DFT results

Task: estimate the WC result for a neutral Si-on-Se antisite (SiSe) (site 2 of 2) in Sc4SiSe3 (space group I4/mmm, No. 139) (32-atom supercell, referenced to the pure elements) (remark: doubtful: it includes the strain energy of another functional's geometry).
Answer: E_f 1.9 eV

Task: estimate the HSE06 result for ordered Cs0.5Rb0.5Ag3Te2 (space group C2/m, No. 12).
Answer: theoretical band gap 2.7 eV